{"compound": "cadmium germanium nitride (CdGeN2)", "system": "(010)-oriented film, slab thickness of about 14 Å, indexed in the ordered cell, Cd atoms nearest the surface replaced with Zn", "method": "r2SCAN meta-GGA", "calculated VBM–CBM gap [eV]": 1.39}